Computed values

Within r²SCAN, SrNbO2 (space group I4/mmm, No. 139) is found to have a crystal density of 5.82 g/cm3, a decomposition energy ΔE_d (compound minus competing phases) of 81 meV per atom, a cohesion energy of 6.08 eV/atom and a DOS at the Fermi level of 0.29 per eV per atom.